DFT results

[PET-OMat-S (machine-learned potential)] Ga2SrS4 (I422): G_VRH = 20.63 GPa, VRH-averaged elastic modulus E = 51.75 GPa, C11 = 53.21 GPa, C12 = 23.74 GPa, C13 = 16.29 GPa, C33 = 106.3 GPa